| compound | symmetry | system | functional | remark | result |
|---|---|---|---|---|---|
| surface-chlorinated monoclinic HfO₂(1̄11) (Cl coverage: 9.2 atoms/nm²) | - | top Hf atom (originally bonded to 4 O and 3 Cl) carrying 3 H (the surface has 3 Cl fewer), 1.31 nm^2 surface supercell | r²SCAN+rVV10 | includes the strain of a crowded layer | Hf Bader charge 2.50 e; Σq_Bader over the ligands -1.84 e; outward shift of the Hf atom -0.08 Å; shortest bond distance from the Hf atom to the surface 1.97 Å; CN of Hf to the surface (remaining bonds, excluding ligands) 4 |
| inverse spinel Zn₂SnO₄ | P4₁22 | hafnium at the zinc position (HfZn), substitutional site 4a, coordination number 6 with O ligands, mean bond length at the site 2.13 Å | r2SCAN meta-GGA | - | net atomic charge of Hf from Bader analysis, defect charge state +2 2.69 e |
| HfF₄(100) with a single extra HfF₄ formula unit | - | added Hf atom (originally bonded to 6 F) carrying 1 PMe3, 1.52 nm^2 surface supercell | r²SCAN+rVV10 | - | Hf Bader charge 2.78 e; Σq_Bader over the ligands 0.27 e; outward shift of the Hf atom 0.16 Å; shortest bond distance from the Hf atom to the surface 2.09 Å; CN of Hf to the surface (remaining bonds, excluding ligands) 4 |
| amorphous HfF4 | - | top Hf atom (originally bonded to 6 F) carrying 1 HCOO (the surface has 1 F fewer), 1.39 nm² cell | r²SCAN+rVV10 | one site of one small amorphous model | Hf Bader charge 2.87 e; Σq_Bader over the ligands -0.64 e; outward shift of the Hf atom 0.00 Å; shortest bond distance from the Hf atom to the surface 2.06 Å; CN of Hf to the surface (remaining bonds, excluding ligands) 4 |
| Al7 B1 N8 | Cm | hafnium at the aluminum position (HfAl), ordered compound, not a random alloy, Wyckoff site 4b, 4 × N at d_avg = 1.90 Å | r2SCAN meta-GGA | - | net atomic charge of Hf from Bader analysis, defect charge state +1 2.33 e; net atomic charge of Hf from Bader analysis, defect charge state 0 2.01 e; net atomic charge of Hf from Bader analysis, defect charge state -1 1.46 e |
| cubic SrTiO₃ | Pm3̄m | hafnium at the titanium position (HfTi) | r2SCAN meta-GGA | - | net atomic charge of Hf from Bader analysis, defect charge state 0 2.65 e |
| monoclinic As₂Se₃ | - | hafnium at the arsenic position (HfAs), 4e Wyckoff site, 3 Se neighbours, mean distance 2.42 Å | r²SCAN+rVV10 | this charge state isn't settled | net atomic charge of Hf from Bader analysis, defect charge state -1 2.02 e |
| tetragonal ZrO₂ | - | hafnium at the zirconium position (HfZr) | r2SCAN meta-GGA | - | net atomic charge of Hf from Bader analysis, defect charge state +2 2.74 e; net atomic charge of Hf from Bader analysis, defect charge state 0 2.74 e |
| anosovite-type Ta₃N₅ | - | hafnium at the tantalum position (HfTa), Wyckoff position 4c, coordinated by 6 N at an average distance of 2.08 Å | r2SCAN meta-GGA | - | net atomic charge of Hf from Bader analysis, defect charge state +3 2.41 e; net atomic charge of Hf from Bader analysis, defect charge state -1 2.49 e |
| diamond-cubic Ge | Fd3̄m | substitutional hafnium atom (HfGe) | r2SCAN meta-GGA | - | net atomic charge of Hf from Bader analysis, defect charge state 0 1.60 e; net atomic charge of Hf from Bader analysis, defect charge state -1 1.48 e |
| Ga1 In1 O4 Zn1 | R3m | hafnium at the gallium position (HfGa) | r2SCAN meta-GGA | - | net atomic charge of Hf from Bader analysis, defect charge state +1 2.64 e |
| fluorinated monoclinic HfO2(-111), with 18.3 F per nm² | - | top Hf atom (originally bonded to already come out onto the surface, 6.3 Å from its site, and has 6 F) carrying 2 hfac (the surface has 2 F fewer), in a rebuilt form of the surface, 1.31 nm² cell | r²SCAN+rVV10 | crowded by its periodic images; the surface has many rebuilt forms, and lower ones may exist; the surface is metastable, as it has a lower form | Hf Bader charge 2.85 e; Σq_Bader over the ligands -1.24 e; outward shift of the Hf atom -0.16 Å; shortest bond distance from the Hf atom to the surface 2.06 Å; CN of Hf to the surface (remaining bonds, excluding ligands) 3 |
| substitutional Hf on the Mo site next to S vacancy in freestanding 2H-MoS₂ monolayer | - | - | HSE06 hybrid DFT | such sites, shapes and spins missed their lab check | Bader partial charge on the Hf atom, cell charge -1 1.92 e; N_↑ − N_↓ (q = -2) 0.0 Bohr magnetons; d(Hf–S) to the nearest neighbour at q = -2 2.48 Å; Bader partial charge on the Hf atom, cell charge -2 1.90 e |
| ferroelectric SrBi₂Ta₂O₉ | - | hafnium at the bismuth position (HfBi) | r2SCAN meta-GGA | - | net atomic charge of Hf from Bader analysis, defect charge state +1 2.71 e |
| Ge4Se3S | P-1 | Hf on Ge's site, an ordered alloy, on the 2i site with 1 S + 2 Se neighbours at a mean 2.53 Å | r²SCAN+rVV10 | - | net atomic charge of Hf from Bader analysis, defect charge state +2 2.07 e; net atomic charge of Hf from Bader analysis, defect charge state +1 1.88 e |
| CuAu-ordered GaAlAs2 | P-4m2 | Hf on Ga's site, an ordered alloy | r2SCAN meta-GGA | - | net atomic charge of Hf from Bader analysis, defect charge state +1 1.85 e; net atomic charge of Hf from Bader analysis, defect charge state 0 1.67 e |
| amorphous HfOF₂ model | - | top Hf atom (originally bonded to 6 F) carrying 1 hfac (the surface has 1 F fewer), 1.39 nm^2 surface supercell | r²SCAN+rVV10 | a state may be metastable; one site of one small amorphous model | Hf Bader charge 2.90 e; Σq_Bader over the ligands -0.64 e; outward shift of the Hf atom 0.11 Å; shortest bond distance from the Hf atom to the surface 2.05 Å; CN of Hf to the surface (remaining bonds, excluding ligands) 5 |